Simulation summary

r2SCAN+rVV10 run on BaAg₂As₄ (I4/mmm, No. 139) finished: volumetric mass density = 5.99 g/cm^3, energy relative to competing phases = 192 meV per atom, E_coh = 3.24 eV/atom, DOS at the Fermi level = 0.29 per eV per atom
r2SCAN+rVV10 run on Ni₂Mn₃V₃O₁₂ (R3, No. 146) finished: calculated bandgap = 0.0 eV
r2SCAN meta-GGA run on ScCuSi (P6̄m2, No. 187) finished: volume per atom = 16 Å3/atom
r2SCAN meta-GGA run on LaMnRuO₆ (P312, No. 149) finished: volume per atom = 13 Å3/atom
DFT-LDA run on Ba₂Hg₂O₃I₂ (C2/m, No. 12) finished: volume per atom = 25 Å3/atom
r2SCAN meta-GGA run on delafossite cuprous chromite finished: net magnetization = 0.0 Bohr magnetons per atom
r2SCAN meta-GGA run on cesium tetrachlorogallate (CsGaCl₄) (I4̄, No. 82) finished: ε∞ (r2SCAN) = 2.72
r2SCAN meta-GGA run on Ag₂PdBr₆ (Fddd, No. 70) finished: volume per atom = 27 Å3/atom
DFT (PBE) run on EuIrGa₂ (Cmcm, No. 63) finished: volume per atom = 20 Å3/atom
r2SCAN+U+rVV10 run on Rb2CrSnCl6 (I4/mmm) (remark: the magnetic order is undecided) finished: largest atomic magnetic moment = 3.46 Bohr magnetons, magnetization = 0.16 T, spin polarization ratio at the Fermi energy (absolute value) = 100 %, energy of the lowest non-ferromagnetic order relative to the ferromagnetic state = -0.2 meV per magnetic atom
r2SCAN meta-GGA run on YbCrB₄ (Cmmm, No. 65) (remark: the magnetic order is undecided) finished: net magnetization = 0.0 Bohr magnetons per atom
r2SCAN+rVV10 run on InTaS₂ (R3m, No. 160) finished: volume per atom = 21 Å3/atom
r2SCAN meta-GGA run on Ca12Ni2Pb3 (I4/mmm) finished: volume per atom = 31 Å3/atom
r2SCAN+rVV10 run on Rb2NaAu3As2 (R-3m) finished: elastic shear modulus = 12 GPa, modulus of elasticity in tension = 31 GPa
r2SCAN meta-GGA run on La₂Pd₆Cu₁₁ (R3̄m, No. 166) finished: ΔEf = -0.3 eV/atom
r2SCAN meta-GGA run on YOBr (P4/nmm) finished: volume per atom = 21 Å3/atom
r2SCAN meta-GGA run on germanium (Ge) (P6/mmm, No. 191) finished: volumetric mass density = 6.46 g/cm^3, energy relative to competing phases = 387 meV per atom, E_coh = 3.49 eV/atom, DOS at the Fermi level = 0.39 per eV per atom [experiment: Ge (Fd-3m): density = 5.33 g/cm³ (300 K), cohesive energy = 372 kJ/mol (0 K)]
r2SCAN+rVV10 run on ilmenite-type CuVO₃ (R3̄, No. 148) finished: elastic shear modulus = 44 GPa, modulus of elasticity in tension = 121 GPa
DFT (PBE) run on BaMgPt (Pnma, No. 62) finished: volume per atom = 27 Å3/atom
r2SCAN meta-GGA run on Ba2As (P-3m1) finished: volumetric mass density = 3.56 g/cm^3, energy relative to competing phases = 41 meV per atom, E_coh = 3.40 eV/atom, DOS at the Fermi level = 0.50 per eV per atom
DD-RSH-CAM with spin-orbit coupling run on Sr₂Mg₃H₁₀ (C2/m, No. 12) finished: calculated DD-RSH-CAM minimum direct gap minus fundamental gap = 0.30 eV
AFQMC on the volume (against r2SCAN+rVV10) run on B₂S₂O₉ (C2, No. 5) finished: relative AFQMC correction to the equilibrium volume = 2.0 %
r2SCAN meta-GGA run on KCuZnF₆ (R3̄, No. 148) finished: volume per atom = 13 Å3/atom
r2SCAN meta-GGA run on AuBiSb (C2) finished: volumetric mass density = 10.01 g/cm^3, energy relative to competing phases = 28 meV per atom, E_coh = 2.75 eV/atom, DOS at the Fermi level = 0.32 per eV per atom
r2SCAN meta-GGA run on Ba₂RhN₂ (I4/mmm, No. 139) finished: net magnetization = 0.2 Bohr magnetons per atom
r2SCAN+rVV10 run on Ba₁₀N₅IBr₄ (R3̄m, No. 166) finished: volumetric mass density = 5.36 g/cm^3, energy relative to competing phases = 0 meV per atom, E_coh = 4.14 eV/atom
r2SCAN meta-GGA run on Ti₄Se₅ (P1̄, No. 2), NM calculation finished: ΔEf = -1.2 eV/atom
DFT (PBE) run on RhSbAs (P2₁3, No. 198) finished: volume per atom = 20 Å3/atom
r2SCAN+U run on Cr₃TiV₂O₁₂ (P1, No. 1) finished: ΔEf = -2.4 eV/atom
r2SCAN meta-GGA run on YRu₄B₄ (P4₂/nmc, No. 137) finished: ΔEf = -0.5 eV/atom
DFT (PBE) run on RbGeF3 (R3m) finished: ΔEf = -2.4 eV/atom
HSE06 with spin-orbit coupling run on NaSbSe2 (P4122) finished: difference between the direct and fundamental band gaps (HSE06+SOC) = 0.00 eV, decrease in the HSE06 bandgap on including SOC = 0.05 eV